When the reaction S-S + HBr → S-Br + H-S of one molecule with one S-S bond in amorphous-phase GeS₂ (at one typical 2.06 Å bond, attacked S bonded to 1 S and 1 Ge, leaving S bonded to 1 S and 1 Ge at 94° to the bond) is calculated with r²SCAN+rVV10 (remark: this method missed its lab check on reaction energies; a learned potential made the glass), the free energy of reaction (each gas at 1 bar, 25 °C) is 0.59 eV, the free energy of reaction (each gas at 1 bar, 400 °C) is 1.09 eV and the free energy of reaction (each gas at 1 bar, 900 °C) is 1.74 eV.

We ran r²SCAN+rVV10 on the reaction La-O + NH3 → La-NH2 + H-O of one molecule with one La-O bond in amorphous-phase La₂Si₂O₇ (local geometry of one bond selected for a low transition state: length 2.36 Å, La–O–La angles involving it 109° and 110°, 7 O nearest neighbours at the attacked La, 3 La at the leaving O) (remark: this method missed its lab check on reaction energies; a learned potential made the glass; other bonds change too; the search is unsure in glasses with a metal; the attacked bond doesn't fully break) and found that its free energy of reaction (each gas at 1 bar, 25 °C) is 0.04 eV, its free energy of reaction (each gas at 1 bar, 400 °C) is 0.64 eV and its free energy of reaction (each gas at 1 bar, 900 °C) is 1.39 eV.